Calculated properties

TiReS3Se in P3m1, at 6 GPa; rev-vdW-DF2; density of states within about 0.2 eV of the Fermi energy 0.747 states/eV per atom